First-principles data

* Na₆CdSn₂ [C2/m], -2% biaxial strain in the (100) plane: r²SCAN longest distance from Na to its first shell of neighbours 3.955 Å, strain normal to the (100) plane 1.104 %
* Na₂AgTl₃S₆ [C2/m], +0.75% biaxial strain in the (001) plane: HSE longest distance from Na to its first shell of neighbours 2.954 Å, strain normal to the (001) plane -0.512 %